## Zr2PCl2 (space group P-3m1)
r²SCAN+rVV10 results
ΔHf: -1.85 eV atom⁻¹